With r²SCAN+rVV10, we obtain for the reaction O-H* + Ru(EtCp)2 → O-Ru(EtCp)* + EtCpH (Ru(EtCp)2 = bis(ethylcyclopentadienyl)ruthenium) at a full inhibitor layer of (tert-butyl)(dimethylamino)dimethylsilane (bound by SiMe2(tBu)(NMe2) + H* → SiC6H15* + C2H7N; 0.7 per nm²) on SiOCH, modeled as methylated amorphous SiO2 with 2.8 Si-CH3 and 1.4 OH per nm² (1.45 nm² surface unit cell) (remark: one patch of a glass that a learned potential made; the slab may have a lower form) a q_Bader of the reacting O atom at the transition state of -1.45 e, a q_Bader of the reacting H atom at the transition state of 0.42 e, a q_Bader of the reacting Ru atom at the transition state of 0.79 e and a q_Bader of the reacting C atom at the transition state of -0.19 e. Calculations on a Hf atom (in C4H12HfN2; bonded to 2 N, and to 3 O of the surface) of the adsorbed product of the step O-H* + O-Hf(NMe2)3* → (O)2Hf(NMe2)2* + HNMe2 (earlier: Hf(NMe2)4 binds at O-H and loses NMe2 as HNMe2) on hydroxylated hexagonal La2O3(0001), with 10.0 OH per nm² (coverage 0.83 per nm²) with r²SCAN on r²SCAN+rVV10 geometries (remark: one of several forms of this termination; the surface is metastable, as it has a lower form; the product may have lower forms; a little less sure, as it converged slowly) yield a Hf Bader charge (core-hole state, incl. hole charge) of 2.53 e and a Bader electrons gained by the adsorbate upon core-hole creation (overestimates the charge transfer) of 0.49. With r2SCAN meta-GGA, we obtain for an O atom (bonded to 4 Zn; 3.24 Å from the defect) at an O vacancy holding two H (charge 0; as two H on metals; the missing O was bonded to 2 Ga and 1 Zn; nearest metals Ga at 1.8 Å, Zn at 1.9 Å, Ga at 2.2 Å, Zn at 3.2 Å and Ga at 3.2 Å) in a-GaZnO (Ga:Zn = 1:1) (remark: such values missed their lab check; a learned potential made the glass) a ¹⁷O NMR quadrupolar coupling parameter C_Q of 3.02 MHz and a quadrupolar asymmetry of 0.28. With ωB97M-V without VV10//ωB97X-D3(BJ), we obtain for gaseous TiCl2(OH) (name: dichloro(hydroxo)titanium) (remark: not checked against measurements) a mean electronic polarisability at zero frequency of 9.96 Å3. Calculations on the reaction H2(g) + Cl* → H* + HCl(g) (exchange with a surface group; the two bonds swap partners) at a surface Si atom on Si(001)-(2×1):Cl with a single C atom directly beneath the reaction site (surface cell area 2.36 nm²) with r²SCAN+rVV10 yield a product-state bond length of the newly formed H–Si bond of 1.48 angstrom. Calculations on gaseous GeHI⁻ (doublet, anion of: iodogermylene) with ωB97X-D3(BJ) yield a Ge Hirshfeld charge of -0.38 e, a H Hirshfeld charge of -0.17 e, an I Hirshfeld charge of -0.45 e, a Hirshfeld ρ_s(Ge) of 0.88, a Hirshfeld ρ_s(H) of 0.03 and a Hirshfeld ρ_s(I) of 0.08. With r²SCAN+rVV10, we obtain for the reaction P=O + H2O → P(OH)-OH of one molecule with one P=O bond in borophosphosilicate glass with three B and two P to 14 Si (modelled as Si28B6P4O75) (at one 1.45 Å bond picked for a low transition state, with the attacked P bonded to 4 O, and the double bond's O to 1 P) (remark: the glass is a bond-switching model; other bonds change too) a ΔZPE of the pre-reaction complex (vs. free molecule + bare glass) of 0.13 eV. With LC-ωPBE, we obtain for a near-interface Ga dangling bond with three N back-bonds at SiO2 on both polar faces of GaN (0.7 Å into the GaN from interface 1, the Ga face, (0001), of GaN against SiO2, total charge 0, reaction: among the atoms of Ga• + HF, a step that breaks N-Ga, Ga-F and O-H and forms Ga-H, Ga-F and Ga-O) (remark: one path at one site in one model; not checked against measurements) an E_IS − E(DB⁰) − E(HF, gas) of -1.34 eV, a relative energy of the final state (zero: separated neutral dangling bond and HF gas molecule) of -0.05 eV and a reaction energy ΔE_r with non-interacting reactants and non-interacting products of 0.50 eV. With r2SCAN meta-GGA, we obtain for WSi2 in I4/mmm (C11b structure, under a constant hydrostatic tension of 2 GPa, in shear on (110) along [1-11], other stresses relaxed, stress and strain counted from the hydrostatic state) an interatomic distance of the most elongated W-Si neighbor pair at 17.5% applied shear strain of 2.835 angstrom, an interatomic distance of the most elongated W-Si neighbor pair at 21% applied shear strain of 2.899 angstrom, an interatomic distance of the most elongated W-Si neighbor pair at 24.5% applied shear strain of 2.969 angstrom and an interatomic distance of the most elongated W-Si neighbor pair at 28% applied shear strain of 3.047 angstrom. With transition-state theory on r²SCAN+rVV10, we obtain for H2 adsorbed on amorphous TiO2 with 4.1 OH per nm², carrying the product of O-H* + MoF6 → O-MoF5* + HF (with that O pulled off the surface in the product's settled form) (1.46 nm² cell, gas at 10 Pa) (remark: not checked against measurements; one patch of a glass that a learned potential made; the precursor's own reaction is doubtful; the reference surface relaxed to a lower form) a log10(equilibrium coverage) of the molecularly adsorbed species at 250 °C, as a fraction of sites and with reactions neglected of -6.9. With binary-encounter-Bethe (BEB) theory on Hartree-Fock orbitals with an ωB97M-V threshold, we obtain for gaseous Ru(CO)(PF3) (name: carbonyl(trifluorophosphine)ruthenium) (remark: not checked against measurements; Hartree-Fock's electronic state may differ from DFT's; a ground state's spin is unsure) a k_iz (Maxwellian, T_e = 2 eV) of 6.4e-16 m³/s, a k_iz (Maxwellian, T_e = 3 eV) of 3.7e-15 m³/s, a k_iz (Maxwellian, T_e = 5 eV) of 1.9e-14 m³/s and a k_iz (Maxwellian, T_e = 10 eV) of 8.9e-14 m³/s. With HSE06 (partly with r²SCAN force constants) + T-matrix and Boltzmann transport, we obtain for Hf at the Ga position in indium gallium zinc oxide in R3m (ordered host, defect charge +1, carrier scattering of phonons omitted, direction-averaged) (remark: the same calculation in r2SCAN missed its lab check on dopants that give free carriers; the defect's scattering is probably a little low; the real, disordered material conducts heat much less well) a defect concentration at which κ_latt(300 K) is 10% below its defect-free value of 5.7e+19 cm⁻³. Calculations on a C atom (bonded to 2 H and 2 C) of intact adsorbed Si(nPr)Cl3 on hydroxylated m-HfO2(-111) slab with 2.3 singly coordinated and 2.3 bridge-bonded OH groups per nm² of surface (coverage = 0.76/nm2) with r²SCAN+rVV10 (remark: at best metastable, as a reacted form is lower) yield a minimum C–H bond length of 1.09 angstrom, a length of the longest carbon–hydrogen bond of 1.10 angstrom, a smallest bond length d(C–C) of 1.52 angstrom, a longest C–C bond length of 1.54 angstrom and a height h above the top non-H atom of the adsorbate-free slab of 3.1 angstrom. With HSE06//r²SCAN+rVV10, we obtain for the removal of one surface atom as SiCl(g) on clean p(2×2)-reconstructed Si(100) surface with asymmetric (buckled) dimers after uptake of 3.4 HCl/nm² (surface unit cell of 1.18 nm²) (remark: not checked against measurements; an upper bound) an energy cost of removal at the easiest site found, with any ligands abstracted from the surface of 6.12 eV. With r²SCAN+rVV10, we obtain for the reaction HfCp2Cl2 → Hf(C5H5)2Cl* + Cl* (HfCp2Cl2 = dichlorobis(cyclopentadienyl)hafnium) at a full inhibitor layer of (dimethylamino)trimethylsilane (bound by SiMe3(NMe2) → SiC5H14N* + ½ H2; 1.9 per nm²), less one molecule per cell, on clean (0001) facet of Ru (1.57 nm² surface unit cell) (remark: not checked against measurements) a ΔE_r for forming the adsorbed products from the non-interacting reactants of -1.92 eV. Calculations on an isolated pair of neutral Ar and Cd atoms (lowest electronic state found, relative to the separate atoms) with scalar-relativistic PBE0 (remark: not checked against measurements) yield a potential energy of interaction with the atoms 0.25 Å apart of 9069.5 eV, a potential energy of interaction with the atoms 0.3 Å apart of 6058.8 eV, a potential energy of interaction with the atoms 0.35 Å apart of 4137.1 eV, a potential energy of interaction with the atoms 0.4 Å apart of 2894.4 eV, a potential energy of interaction with the atoms 0.5 Å apart of 1556.2 eV and a potential energy of interaction with the atoms 0.6 Å apart of 915.3 eV. With r²SCAN+rVV10, we obtain for polar orthorhombic (Pca21) ZrO2 with Zn on 3.12% of the cation sites and compensating vacancies on 1.56% of the O sites (stress-free, one quasi-random Zr31ZnO63 cell, lowest unconstrained path found for polarization reversal in 32 formula units) (remark: not checked against measurements) a polarisation switching barrier of 24.8 meV per formula unit. With DFT-LDA, we obtain for a rutile cell of 24 TiO2 formula units with 2 Ti replaced with Y and 1 O atom removed (most stable configuration found, cell and ions fully relaxed, P1 symmetry, ideal rutile axes (a ≤ b)) (remark: not checked against measurements; the rutile cell can't hold a distortion that may lower it) a unit-cell edge length a of 4.597 angstrom, a length of lattice vector b of 4.599 angstrom, a lattice parameter c of 2.981 angstrom, a V_f.u. of 31.49 Å3 and a maximum angular distortion of the unit cell from 90° of 2.0 °. Calculations on a Zn atom (bonded to 4 O; 2.41 Å from the defect) at an O vacancy holding two H (charge +2; as one H on metal and a hydroxyl; the missing O was bonded to 2 In and 1 Ga; nearest metals Ga at 1.7 Å, In at 2.1 Å, Zn at 3.2 Å, In at 3.3 Å and Zn at 3.4 Å) in amorphous indium gallium zinc oxide with an atomic ratio of In:Ga:Zn = 5:1:6 with LAK on r²SCAN geometries (remark: such values missed their lab check; a learned potential made the glass) yield a ⁶⁷Zn quadrupolar coupling constant C_Q of 24.2 MHz. Calculations on wurtzite GaN with Zn on 2.08% of the cation sites and O on 2.08% of the anion sites (no applied stress, one SQS realization with cell contents Ga47ZnN47O, uniformly poled (one domain)) with r²SCAN+rVV10 (remark: this method missed its lab check) yield a piezo coefficient d33 of 2.7 pm/V, a piezo coefficient d31 of -1.4 pm/V, a piezo coefficient d15 of -3.3 pm/V and a d33,f (clamped film, along c) of 2.01 pm/V. With harmonic transition-state theory on optB88-vdW//rev-vdW-DF2, we obtain for the reaction CH2CCH* → CH2C* + CH* on Ru/Si-terminated CsCl-type RuSi(110) (remark: the same calculation in rev-vdW-DF2 missed its lab check on barriers) a log₁₀ of the forward rate constant k_f (s⁻¹) at 200 °C of 3.8, a log₁₀ of the forward rate constant k_f (s⁻¹) at 300 °C of 5.5, a log₁₀ of the forward rate constant k_f (s⁻¹) at 400 °C of 6.6 and a common logarithm of the rate constant of the back reaction in s⁻¹ per site, at 300 °C and unit coverages of 5.3. Calculations on B on Si's site next to a vacancy of N in beta-Si3N4 in P63/m (charge +1, spin 1/2, on the N site with 3 Si at a mean 1.73 Å, about Cs symmetry, nucleus: N with 3 Si at 1.70 to 1.76 Å, 1.7 Å from the atom with the most spin) with HSE06 hybrid DFT (remark: this charge is never the stable one) yield a p-projected spin magnetization within the atom's PAW sphere of 0.022 electrons. With scalar-relativistic PBE0, we obtain for an isolated neutral Kr–Ru atom pair (lowest-energy state found, classical scattering from the repulsive branch, as a function of c.m. collision energy) (remark: not checked against measurements) a momentum-transfer cross section at 100 eV of 4.68 Å², a momentum-transfer cross section at 300 eV of 3.00 Å², a momentum-transfer cross section at 1000 eV of 1.64 Å² and a momentum-transfer cross section at 3000 eV of 0.857 Å². Calculations on an unsupported MgO(100) film (NaCl structure, Fm-3m, 8 cation layers) (2×2 cell, with 1 × (O replaced by 2 F) on each face per 35 Å² cell) with r²SCAN+rVV10 (remark: not checked against measurements) yield a cation interlayer relaxation Δd_1,2 vs. bulk (counted from the surface inward, top and bottom averaged) of 5.5 %, a cation interlayer relaxation Δd_2,3 vs. bulk (counted from the surface inward, top and bottom averaged) of -0.1 %, a cation interlayer relaxation Δd_3,4 vs. bulk (counted from the surface inward, top and bottom averaged) of 0.3 % and a cation interlayer relaxation Δd_4,5 vs. bulk (counted from the surface inward, top and bottom averaged) of 0.1 %. Calculations on a C atom (bonded to H and 2 C) of intact adsorbed aniline on uncovered (0001) face of cobalt (coverage = 1.19/nm2) with PBEsol ΔSCF on r²SCAN+rVV10 geometries (remark: not checked against measurements) yield a C 1s BE shift from C coordinated to H and 2 C in gaseous aniline (bonds to heavy atoms 1.39 and 1.39 Å), aligned to the vacuum level by adding the WF of the adsorbate-free surface of -0.21 eV. With r2SCAN meta-GGA, we obtain for an O atom (bonded to 3 In; 3.84 Å from the defect) at interstitial H (charge -1; as H on metal; nearest metals In at 2.0 Å, In at 2.0 Å, Zn at 2.4 Å, Zn at 2.8 Å and In at 3.6 Å) in amorphous indium gallium zinc oxide with an atomic ratio of In:Ga:Zn = 5:1:3 (remark: not checked against measurements; a learned potential made the glass; usually not the lowest form at this charge; without the cell's charged background, about 0.2 eV higher per unit of positive charge; with the core hole its sign may differ) an O 1s binding energy shift in the initial-state approximation, relative to the O mean in the pristine film of -0.16 eV and an initial-state contribution to the O 1s binding energy shift, referenced to the same atom with no defect present of 0.04 eV. With r²SCAN ΔSCF, we obtain for Rh at the Hf position in HZO in Pc (polar orthorhombic phase, Hf and Zr in alternate (001) planes, charge -1, atom: Hf with 7 O at 2.02 to 2.29 Å, 3.8 Å from the defect) (remark: such values missed their lab check, which had only other elements; the frozen core may make Hf's shifts 10 to 20% too large) a Hf 4f core-level binding energy shift from the defect-free crystal of -0.37 eV, a Hf 4f BE shift due to initial-state effects, relative to the perfect lattice of -0.37 eV and a final-state contribution to the Hf 4f core-level shift relative to the perfect crystal of 0.00 eV. With rev-vdW-DF2, we obtain for the reaction Hf(NH)I* → Hf(HI)N* on Hf/N-terminated HfN(100) (remark: this method missed its lab check; the program warned about an electronic state) an activation energy (E_a) relative to the adsorbed reactant state of 3.36 eV. Calculations on Ni(acac)2 adsorbed on Ni/Si-terminated NiSi(111) precovered with 2.6 Si per nm² (1.54 nm² cell, acac: acetylacetonate) with RPBE//rev-vdW-DF2 (remark: the same calculation in rev-vdW-DF2 missed its lab check on clean surfaces; it binds differently on the clean surface) yield a change in adsorbate binding energy from the clean surface (positive = weakened, negative = strengthened) of 0.62 eV. With r2SCAN meta-GGA, we obtain for the N dopant at the O site of amorphous In-Ga-O with cation ratio In:Ga = 1:5 (O site originally coordinated by two Ga at 1.83 and 1.85 Å and one In at 2.13 Å) (remark: a learned potential made the glass; not checked against measurements, and a related check on crystals missed; the RPA puts such levels lower in energy; one site in one model) a trap depth E_c − E_t (+/−) of 1.14 eV. With rev-vdW-DF2, we obtain for Al(CH3CH(CH2)CH3)Cp adsorbed on Al-terminated Al3Ti(110) (remark: some starts fell apart, so it may be short-lived) a shortest Al–Ti bond length between adsorbate and surface of 2.73 angstrom, a shortest aluminum-aluminum bond from adsorbate to surface of 2.79 angstrom, a shortest C–Al bond length between adsorbate and surface of 2.41 angstrom, a d_max(Al-C) within the adsorbate of 2.55 angstrom and a r_max(C–C), adsorbate-internal bonds of 1.54 angstrom. Calculations on the reaction Al-N + HBr → Al-Br + H-N of one molecule with one Al-N bond in AlN with an amorphous structure (average of 3 typical bonds) with rev-vdW-DF2 on r²SCAN+rVV10 geometries (remark: the same calculation in r2SCAN+rVV10 missed its lab check on reaction energies; a learned potential made the glass; the search is unsure in glasses with a metal; at some sites the attacked bond doesn't fully break; at some sites it includes a lasting rearrangement of the glass) yield a ΔE_r with respect to the isolated gas molecule and the empty glass host (exothermic if < 0) of 3.56 eV.